B2GP-PLYP-D3(BJ)//ωB97X-D3(BJ) run on BF(NH3) → B(NH3) + F (gas phase) (remark: not checked against measurements) finished: bond dissociation energy at 0 K = 7.24 eV
rev-vdW-DF2 run on a vacancy of S in free-standing monolayer MoS2 (2H) under 2% biaxial tension (remark: not checked against measurements) finished: formation energy when neutral (from α-S) = 3.09 eV, formation energy when neutral (Mo-rich) = 1.77 eV, formation energy when neutral (S-rich) = 3.09 eV
r2SCAN run on Sb-doped InGaZnO4 (R3m, 11.1% of Zn sites substituted, 1.4×10²¹ cm⁻³), crystal with separate Ga and Zn layers, neutral dopants in a periodic supercell, undoped r2SCAN lattice parameters, without SOC (remark: not checked against measurements) finished: calculated mean energy of the Sb s level in the gap (above the valence band edge) = 1.38 eV, calculated bottom of the Sb s level in the gap (above the valence band edge) = 1.20 eV, calculated top of the Sb s level in the gap (above the valence band edge) = 1.44 eV, filling of the Sb s level in the gap = 100 %, share on Sb of the Sb s level in the gap = 29 %
PBEsol run on anatase TiO2 with 2 Al for Ti and 2 F for O in 8 formula units, lowest arrangement found, stress-free, space group P2221, the ideal anatase cell's axes a ≤ b, single domain at 0 K and fixed strain (remark: the same calculation in r2SCAN+rVV10 missed its lab check) finished: permittivity between fields of ±1 MV/cm (along b) = 39.8, polarization induced by 1 MV/cm (along b) = 3.43 μC/cm², energy density stored at 1 MV/cm (along b) = 1.69 J/cm³
HSE06+rVV10 on r²SCAN+rVV10 geometries run on one K atom on free-standing monolayer 1T-ZrS2 with one S vacancy in the upper face, where it lands from above, in a periodic sheet of 47 atoms (remark: the spin state depends on the k-mesh) finished: highest filled level relative to the vacuum (on the atom's side) = -4.34 eV, lowest empty level relative to the vacuum (on the atom's side) = -4.06 eV
HSE06 run on AlN (wurtzite), In content 16.7% and Y content 16.7% of cation sites, cell and ions relaxed to zero stress, single Al32In8Y8N48 SQS cell (remark: the same calculation in r2SCAN+rVV10 missed its lab check) finished: electromechanical coupling kt² = 8.9 %
vdW-DF2 run on CH3F on an initially clean (111) surface of CoSi2, topmost layers Si-Co-Si, adsorbed as the whole molecule, 0.91 per square nanometre (remark: not checked against measurements) finished: adsorption energy (negative if bound) = -0.19 eV
r²SCAN-D4//ωB97X-D3(BJ) run on gas-phase reaction SiCl3(CH2CH2CH3) + SiF(OSiH3)3 → SiFCl2(CH2CH2CH3) + SiCl(OSiH3)3, second reactant: a molecular model of a fluoride; surface modeled: silica (remark: not checked against measurements) finished: activation enthalpy at 298 K (from separated reactants, singlet path) = 161.4 kJ/mol